Computed values

CrFeCo2 (P4/mmm), neutral Co-on-Cr antisite, 32-atom cell; r2SCAN (remark: doubtful: the run may have ended in a false, metastable or unconverged electronic or spin state); DOS within ~0.4 eV of EF 1.070 states/eV per atom; DOS spin polarization near EF -19.91 %; total spin moment per cell 45.12 μ_B; highest spin magnetic moment among all atomic sites 3.111 μ_B
AsLa6P2Te3 (P-1), point defect S_{P}, 1/8 substitution; PBEsol; DOS within ~0.4 eV of EF 0.428 states/eV per atom
FeLaP2Ru (I-4m2), point defect Hf_{La}, 1/5 substitution; HSE06; DOS within ~0.4 eV of EF 0.274 states/eV per atom
Al12GaHf8Zn11 (Fmmm); AM05 (remark: doubtful: the average over energy may be far from the value at the Fermi level itself, and can even change the other way); DOS within ~0.4 eV of EF 0.281 states/eV per atom
BiLaSbY (R3m), point defect As_{Sb}, 1/7 substitution; PBEsol; DOS within ~0.4 eV of EF 0.204 states/eV per atom
WMo2SnS8 (P3m1), neutral O interstitial, 36-atom cell; PBEsol; DOS within ~0.4 eV of EF 0.121 states/eV per atom
Ge2Mn3Sn (P6/mmm); r2SCAN; DOS within ~0.4 eV of EF 0.454 states/eV per atom; DOS spin polarization near EF -18.31 %; highest spin magnetic moment among all atomic sites 2.506 μ_B
B2 AlPd, point defect Ta_{Pd}, 1/16 substitution; r2SCAN; DOS within ~0.4 eV of EF 0.340 states/eV per atom
Mo2S5Te3V2 (P3m1); r2SCAN; DOS within ~0.4 eV of EF 0.314 states/eV per atom; DOS spin polarization near EF -2.03 %; highest spin magnetic moment among all atomic sites 1.150 μ_B
CaRhO3 (Cmcm); vdW-DF-C09; DOS within ~0.4 eV of EF 0.622 states/eV per atom; highest spin magnetic moment among all atomic sites 0.020 μ_B
LuLi4Ag (P6/mmm); AM05; DOS within ~0.4 eV of EF 0.613 states/eV per atom
Al2C2CrHf3 (P3m1); optB88-vdW; DOS within ~0.4 eV of EF 0.453 states/eV per atom; DOS spin polarization near EF 12.87 %; highest spin magnetic moment among all atomic sites 1.488 μ_B
Ag3AlCuTi (Amm2); PBEsol; DOS within ~0.4 eV of EF 0.398 states/eV per atom; mixing energy relative to TiCu4Al and TiAg4Al in the Cmmm structure 33.94 meV atom⁻¹
InMgZr2 (P4/mmm), point defect Ga_{In}, 1/8 substitution; LDA; DOS within ~0.4 eV of EF 0.827 states/eV per atom
O5RuW (Amm2), point defect Se_{O} (next to 2 Ru and 1 W), 1/20 substitution; r2SCAN (remark: doubtful: the cells may differ in a second way, such as a distortion that only some of them made, so their differences needn't come from the stated change); DOS within ~0.4 eV of EF 0.216 states/eV per atom
Ca4Sr3Zn (P4/mmm); LDA; DOS within ~0.4 eV of EF 1.145 states/eV per atom